First-principles data

r2SCAN gives Ru2Al3 intermetallic in No. 139 (under uniaxial strain of -0.75% in the [100] direction) an energy relative to the unstrained cell of 0.744 meV/atom and a uniaxial stress, positive in tension of -2.269 GPa. PET-OMAD-S (machine-learned potential) gives magnesium cadmium germanide (MgCdGe) in No. 216 (under uniaxial strain of +2.25% in the [111] direction) an energy relative to the unstrained cell of 2.216 meV/atom and a uniaxial stress, positive in tension of 1.507 GPa. MACE-MPA-0 (machine-learned potential) predicts that Cu4ZnCdSi2S4Se4 in No. 1 ([010] axis strained by +1%, remaining dimensions unchanged) has an energy relative to the unstrained cell of 0.637 meV/atom and a uniaxial stress, positive in tension of 0.979 GPa. rev-vdW-DF2 gives LaF2I in No. 166 (-3% equibiaxial strain in (0001)) an energy relative to the unstrained cell of 22.00 meV/atom and a mean in-plane stress, positive in tension of -5.618 GPa. PBEsol gives cesium palladium mercury bromide (Cs2PdHgBr6) in No. 139 (under uniaxial strain of -3% in the [100] direction) an energy relative to the unstrained cell of 1.583 meV/atom and a uniaxial stress, positive in tension of -0.529 GPa. rigid-ion Morse (force field) gives titanium orthosilicate in No. 47 (-2% equibiaxial strain in (001)) an energy relative to the unstrained cell of 14.30 meV/atom and a mean in-plane stress, positive in tension of -12.63 GPa. r2SCAN gives indium gallium arsenide (InGaAs2) in No. 156 (+2.4% equibiaxial strain in (10-10)) an energy relative to the unstrained cell of 10.90 meV/atom and a mean in-plane stress, positive in tension of 2.823 GPa. r2SCAN+rVV10 predicts that C2Cl2FNS in No. 19 (+3.6% equibiaxial strain in (001)) has an energy relative to the unstrained cell of 1.909 meV/atom and a mean in-plane stress, positive in tension of 0.408 GPa. r2SCAN gives Zr3IrCoNiAl3 in No. 174 (+1.2% equibiaxial strain in (0001)) (remark: doubtful) an energy relative to the unstrained cell of 2.532 meV/atom. LDA gives barium iridium platinum oxide (BaIrPtO6) in No. 149 (+0.5% equibiaxial strain in (0001)) (remark: doubtful) an energy relative to the unstrained cell of 0.579 meV/atom and a mean in-plane stress, positive in tension of 1.245 GPa. PET-OMat-S+D3(BJ) (machine-learned potential) predicts that CsK2RhO2 in I4/mmm (+1% biaxial strain in the (001) plane) has an energy relative to the unstrained cell of 0.781 meV/atom and a mean in-plane stress, positive in tension of 0.525 GPa. PBEsol predicts that Ga4B3As7 in No. 160 (-2% equibiaxial strain in (0001)) has an energy relative to the unstrained cell of 9.447 meV/atom and a mean in-plane stress, positive in tension of -4.171 GPa.